DFT results

NiInGaO₄ in Imma, no. 74 | r2SCAN+U | hole mass (along a): 0.76 m_e | hole mass (along b): 8.5 m_e